Calculated properties

Formula	Space group	System	Method	Remark	Result
Mg at the Σ13 symmetric tilt grain boundary of hcp Ru with boundary plane (31-40) and tilt axis [0001]	-	Ru substitutional site, 0.9 Å off the boundary plane, 1 solute/0.83 nm²	r²SCAN	this method missed its lab check	impurity segregation energy with respect to the substitutional position in bulk Ru (negative = attractive) -0.95 eV
amorphous In-Zn oxide (In:Zn = 5:1)	-	Zn atom (bonded to 5 O; to 4 O without the defect; 3.47 Å from the defect) at interstitial H (charge -1; as a hydroxyl; nearest metals In at 2.6 Å, In at 2.7 Å, In at 2.7 Å, In at 3.0 Å and In at 3.1 Å)	r²SCAN	not checked against measurements; a learned potential made the glass; it may ionize in a larger cell; metals trap two of the electrons, and in HSE06 such forms are almost never as stable as charge +1; includes a lasting rearrangement of the glass; without the cell's charged background, about 0.2 eV higher per unit of positive charge; with the core hole its sign may differ	initial-state ΔBE(Zn 1s) vs. the Zn mean in the defect-free film 0.09 eV; initial-state ΔBE(Zn 1s) vs. the same atom without the defect -0.45 eV
amorphous mixed oxide of indium, gallium and zinc in the atomic proportions 1:3:6	-	Ga atom (bonded to 4 O at 1.83 to 1.94 Å), quenched structure 8, no defects	r²SCAN	such values missed their lab check; a learned potential made the glass	C_Q(⁷¹Ga) -10.8 MHz; EFG asymmetry parameter η 0.83
free-standing α-Al2O3(0001) thin film (corundum, R-3c, 7 cation layers)	-	hkl for a, b, c = 4.8, 4.8, 13.0 Å, (2×2) lateral supercell, no adsorbates, 2 Mg_Al and 1 V_O in each 78 Å² surface cell, dopants in cation layer 1	r2SCAN+rVV10	not checked against measurements	solution energy (taking up rock-salt MgO and giving off corundum) 1.099 eV per Mg; change in E_vac(dopant side) − E_vac(far side) due to doping -1.18 eV
γ-InSe (R3m) with Si on 3.12% of the In sites (5.3×10²⁰ cm⁻³)	-	bulk layered crystal, periodic array of neutral dopants, site beside 3 Se and 1 In (in its layer's upper half, along z), at the undoped r2SCAN+rVV10 lattice, site symmetry 3m, no spin-orbit coupling	r2SCAN on r2SCAN+rVV10 geometries	the same calculation in HSE06 missed its lab check; another form is close in energy, and other methods may prefer it; the sampled k-points may miss some valleys	electron conductivity effective mass 0.374 mₑ; unscreened plasma frequency 1.40 eV
extra hydrogen atom in an interstitial position near the boundary between Al2O3 (amorphous) and WSe2 (monolayer)	-	0.4 Å into the monolayer WSe2 from interface 2, bonded to 1 O at charge +1, bonded to 1 Al at charge -1, Fermi level at the VBM of monolayer WSe2, against H2 molecules	HSE06+D3(BJ)	one site in one model; includes a wider rearrangement of the stack; not converged with the cell's size; not checked against measurements	defect formation energy in charge state -1 1.91 eV
single N adatom on a MoSe2 monolayer	-	-	r2SCAN+rVV10	-	shortest interatomic distance to Se at the top of the lowest hopping barrier 1.76 Å; transition-state height above the clean surface's topmost atom, for the lowest-barrier hop 0.11 Å; Bader charge at the saddle point for the most favorable hop -1.05 e; Hirshfeld spin moment (absolute value) of the diffusing adatom at the top of the lowest hopping barrier 0.46 μB
alpha-quartz SiO2	P3221	Sn on Si's site next to interstitial Na, charge 0, spin 1/2, about C1 symmetry, nucleus: Si with 4 O at 1.60 to 1.63 Å, 3.11 Å from the atom with the most spin	r2SCAN on HSE06 geometries	-	net spin within the atom's Voronoi cell 0.000 electrons
gaseous BiMe2	-	name: dimethylbismuth	binary-encounter-Bethe (BEB) theory on G0W0 levels//ωB97X-D3(BJ)	not checked against measurements	k_ion (Maxwellian electrons, k_BT = 2 eV) 9.3e-16 m³/s; k_ion (Maxwellian electrons, k_BT = 3 eV) 5.3e-15 m³/s; k_ion (Maxwellian electrons, k_BT = 5 eV) 2.6e-14 m³/s; k_ion (Maxwellian electrons, k_BT = 10 eV) 1.1e-13 m³/s
cubic GaP	-	Cl_P, neutral, Cl relaxed off-center	PBEsol	rough, as an atom is too loosely held to be harmonic	on-site IFC of Cl (softest axis) 0.9 eV/Å²; intermediate principal value of the onsite force-constant tensor Φ_ii of the chlorine atom 4.1 eV/Å²; on-site spring constant k_max of chlorine in the direction of greatest stiffness 7.3 eV/Å²
reaction SiH3CH3* → SiH2CH3* + H* on Si-terminated IrSi(011) (axes b < a < c) precovered with 5.1 F per nm²	-	periodic surface cell of 1.57 square nanometres	RPBE//rev-vdW-DF2	-	reverse activation barrier from the separately adsorbed products 1.55 eV
single adatom of Sb at a step of type A (square microfacet) on Al(111)	-	-	RPBE	-	energy change for attachment to the step from the lower terrace, relative to the terrace site -0.198 eV
amorphous HfO2 with 6.7 OH per nm²	-	reaction O-AlMe2* + H2O → O-AlMe(OH)* + CH4 (co-reactant's ligand exchange; following O-H* + AlMe3 → O-AlMe2* + CH4; the grafted Al is bonded to one O and one OH of the surface), 1.19 nm² cell	transition-state theory on ωB97M-V//r2SCAN+rVV10	r2SCAN+rVV10 missed its lab check on barriers; a higher saddle may lie on the way; one patch of a glass that a learned potential made; the barrier may be largely the molecule's release from another site; this method's largest rise lies between other states	log10 of the surface reaction rate constant in s⁻¹, starting from the adsorbed state, at 300 °C 5.4; log10 of the surface reaction rate constant in s⁻¹, starting from the adsorbed state, at 400 °C 6.5
wurtzite-type Al0.86B0.14N(0001) capacitor with N-terminated NbN(111) electrodes at zero bias	-	rock-salt NbN contacts strained to fit a film 8 cation layers thick, ordered alloy with the less common cation in zigzag chains, single polarization domain	TASK on r2SCAN+rVV10 geometries	the same calculation in r2SCAN+rVV10 missed its lab check; an electrode reconstructed; an interface reacted; includes any change in the interface's bonding	n-type Schottky barrier for P away from the electrode relative to P toward it 0.93 eV
amorphous mixed oxide of indium, gallium and zinc in the atomic proportions 3:2:1	-	O atom (bonded to 3 In and 1 Zn; 3.63 Å from the defect) at an O vacancy (charge +2; the missing O was bonded to 3 In; nearest metals In at 2.0 Å, In at 2.3 Å, In at 2.4 Å, Ga at 3.1 Å and Ga at 3.4 Å)	HSE06 on r2SCAN geometries	such values missed their lab check; a learned potential made the glass	¹⁷O QCC (C_Q) -3.66 MHz
bare Ti(0001)	-	N atom (in H3N2; bonded to 2 H and N, and to Ti of the surface) of the adsorbed product of the step N2H4 → NHNH2* + H* (N2H4 dissociates at a bond to H), coverage 0.84 per nm²	RPBE ΔSCF on r2SCAN+rVV10 geometries	not checked against measurements; the product may have lower forms	work-function-corrected N 1s BE shift (adsorbate-free surface Φ added) relative to N bonded to 2 H and N in gas-phase N2H4 -1.17 eV